{"compound": "antiperovskite Y3SnC", "method": "r2SCAN+rVV10", "volume [Å^3/atom]": 23.1}
{"compound": "monoclinic Co5Pt7", "space_group": "Cm", "method": "r2SCAN", "ρ [g/cm3]": 16.70, "formation energy with respect to competing phases [meV atom⁻¹]": 45, "cohesive energy E_c [eV/atom]": 5.38, "density of states at the Fermi energy [per eV per atom]": 0.61}